According to PBEsol, a neutral V_Te center (site 1 of 2) in Ge4SSeTe2 (space group R3m, No. 160) (vs. pure elements, 32 atoms/cell) (remark: doubtful) has a formation enthalpy of 2.21 eV.

According to r²SCAN+SOC, a neutral V_Ba center in BaMg4Pd (space group Pmma, No. 51) (vs. pure elements, 24 atoms/cell) (remark: doubtful: it includes the strain energy of another functional's geometry) has a formation enthalpy of 2.14 eV.